formula  symmetry  case  theory  electron work function [eV]
Pd₃Cu  P6₃/mmc, hexagonal  (0001)-oriented surface, slab thickness = 4.4 Å  DFT-PBEsol  5.26